Computed values

rev-vdW-DF2 run on F adatom layer on the NiSi (010) facet with mixed nickel/silicon termination (axis convention b < a < c), surface cell area 1.16 nm² (remark: not checked against measurements; the surface itself rearranges; at best metastable in rev-vdW-DF2; may be far too high, as forms that rebuild the surface were set aside) finished: mean formation energy per adsorbate (13.9 per nm², against F2(g)) = -3.70 eV, mean formation energy per adsorbate (14.7 per nm², against F2(g)) = -3.58 eV
r2SCAN+rVV10 run on Mo(110), with half a layer of O in threefold hollows (2×1), O atom (bonded to C, and to 2 Mo of the surface) of intact adsorbed MeCHO, coverage 0.89 per nm² finished: bond length O-C = 1.40 Å, shortest bond length O-Mo (to the surface) = 2.06 Å, longest bond length O-Mo (to the surface) = 2.20 Å, height above the adsorbate-free surface's top heavy atom = 0.6 Å
DFT-PBEsol run on amorphous SiO2 with a surface OH density of 4.1 nm⁻², band of the bend of OH bonded to Si (mixed with the Si-O stretch of OH bonded to Si; motion of the slab's own bonds; the higher in wavenumber of 2 such; 2 modes per cell) at the reacting site before the step O-H* + O-SiCl3* → (O)2SiCl2* + HCl (earlier: SiCl4 binds at O-H and loses Cl as HCl), cell area 1.5 nm² (remark: not checked against measurements; one small patch, and a learned potential made the glass; rough, from few k-points) finished: infrared intensity (per cell, summed over both in-plane directions) = 270 km/mol
DFT-PBEsol run on monoclinic (P21/c) Hf0.5Zr0.5O2 with Y on 6.25% of the cation sites, compensating vacancies on 1.56% of the O sites and uncompensated vacancies on 3.12% of the O sites, stress-free, one quasi-random Hf15Zr15Y2O61 cell (remark: not checked against measurements; an electronic state is unsure) finished: energy relative to the polar Pca21 phase = -34.0 meV per formula unit
DFT (LDA) run on anatase-phase TiO2 with nitrogen substituting for 2 of the oxygen atoms and 1 oxygen vacancy in 16 formula units, most stable configuration found, fully relaxed, Pm symmetry, ideal anatase axes, a ≤ b (remark: not checked against measurements; an anion lies between two sites, so this means little; includes local shifts around the defects) finished: mean polar displacement of Ti along a = 0.000 Å, mean polar displacement of Ti along b = 0.043 Å, mean polar displacement of Ti along c = 0.032 Å, ionic polarization from formal charges = 9.9 μC/cm²
CCSD(T)//ωB97X-D3(BJ) run on the gas-phase dissociative electron attachment e⁻ + Ge(vinyl) → Ge⁻ + C2H3 (remark: not checked against measurements) finished: thermochemical threshold energy at 0 K = 1.71 eV
r2SCAN + T-matrix and Boltzmann transport run on GaInO4Zn in R3m, Ta-for-Ga substitution, ordered model, q = +2, n_def = 1×10²⁰ cm⁻³, without phonon-carrier scattering (remark: this method missed its lab check on dopants that give free carriers; the defect's scattering is probably a little low; the real, disordered material conducts heat much less well) finished: mean phonon-defect scattering rate from the force-constant change alone (0.5 THz) = 0.0097 ns⁻¹, mean phonon-defect scattering rate from the force-constant change alone (1 THz) = 0.15 ns⁻¹, mean phonon-defect scattering rate from the force-constant change alone (1.5 THz) = 0.74 ns⁻¹, mean phonon-defect scattering rate from the force-constant change alone (2 THz) = 2.7 ns⁻¹, mean phonon-defect scattering rate from the force-constant change alone (3 THz) = 45 ns⁻¹, mean phonon-defect scattering rate from the force-constant change alone (4 THz) = 54 ns⁻¹
RPBE//r2SCAN+rVV10 run on amorphous-phase HfF4, reaction Hf* + 4 F* + 2 HBr(g) → Hf vacancy + HfF2Br2(g) + 2 HF(g) at a top Hf atom (originally bonded to 6 F), 1.39 nm² surface cell (remark: r2SCAN+rVV10 missed its lab check on which materials etch; one site of one small amorphous model) finished: overall reaction energy per atom removed = 1.16 eV
PBEsol (partly with r2SCAN force constants) + T-matrix and Boltzmann transport run on zinc blende AsGa in F-43m, vanadium-for-Ga substitution, neutral charge state, spin moment 2 μ_B, defect density 1×10²⁰ cm⁻³ (remark: the same calculation in r2SCAN missed its lab check; leaves out scattering by the defect's spin or reorientation; from a small supercell, whose images affect the defect strongly) finished: reduction of the lattice thermal conductivity at 300 K = 24 %, added thermal resistivity at 300 K = 8.7 m K/kW
DFT (r2SCAN) run on amorphous In-Ga-Zn oxide (In:Ga:Zn = 1:2:1), O atom (bonded to 1 In and 2 Ga; 2.48 Å from the defect) at an O vacancy holding one H (charge -1; as H on metal; the missing O was bonded to 1 In, 1 Ga and 1 Zn; nearest metals Ga at 1.7 Å, In at 2.1 Å, Zn at 2.5 Å, Ga at 2.9 Å and Ga at 3.1 Å) (remark: such values missed their lab check; a learned potential made the glass; it may ionize in a larger cell; metals trap two of the electrons, and in HSE06 such forms are almost never as stable as charge +1) finished: quadrupole coupling C_Q of ¹⁷O = 5.27 MHz, field-gradient asymmetry η = 0.19
scalar-relativistic Hartree-Fock run on free pair of neutral fluorine and osmium atoms, unrestricted formalism, lowest electronic state obtained (remark: unlike r2SCAN's) finished: net number of unpaired spins (1.3 Å apart) = 3
ωB97X-D3(BJ) run on gas-phase reaction SiCl(CH3)3 + SiH(NH2)3 → SiH(CH3)3 + SiCl(NH2)3, second reactant: a molecular model of a hydride on nitride; surface modeled: silicon nitride finished: activation entropy at 298 K and 1 bar (from separated reactants, singlet path) = -177.5 J/(mol K), zero-point contribution to the activation enthalpy (from separated reactants, singlet path) = 6.1 kJ/mol